DFT results

Formula & Space group & Method & Remark & Formation energy [eV/atom] \\
\hline
Cu$_2$TiSe$_2$Te & Imm2, orthorhombic & HSE06 & doubtful: it includes the strain energy of another functional's geometry & -0.58 \\